DFT results

formula & symmetry & system & theory & result \\
\hline
NbHfC2 & P6_3/mmc & - & DFT (r2SCAN) & ΔEf -0.82 eV/atom \\
SnGeTeS & P6_3mc & (10-11) facet & DFT (r2SCAN) & E_surf 0.26 J/m2 \\